First-principles data

AM05 gives Hg on the Ga site (Hg_{Ga}) in ScAuGa intermetallic [P-6m2, hexagonal] (1/12 substitution) (remark: doubtful: it includes the strain energy of another functional's geometry) an energy of substitution of 0.55 eV.